Computed values

Q: What does DFT (LDA) give for SrAs2O6 (P-31m)?
A: The V/N is 12.4 A^3/atom.